Formula & System & Functional & Remark & Shortest Si–Co bond length [Å] & Maximum bond distance r$_{max}$(Si–Co) [Å] & Interatomic distance between bonded Si atoms [Å] & Si(surface)-N(adsorbate) bond distance [Å] \\
\hline
adsorbate-free (111) surface of CoSi$_2$ with Si/Co/Si as its top three atomic layers & surface Si atom (bonded to 3 Co and Si, and to N of the adsorbate; 0.1 Å above the adsorbate-free surface's top heavy atom) beside reacted SiH2(NEt2)2 (split into C8H21N2Si (on Co and Si) and H (on Co)), at a coverage of 0.91/nm² & r2SCAN+rVV10 & other products may be lower & 2.27 & 2.32 & 2.62 & 2.05 \\